Calculations on NiSi2 (nickel disilicide) in Pnnm with WC yield an average DOS within approximately ±0.4 eV of the Fermi level of 0.323 states/eV per atom.

With GGA-PBEsol, we obtain for NbTaMg4N6 in C2 a mean clamped-ion dielectric constant of 8.890 and a mean long-wavelength refractive index of 2.982.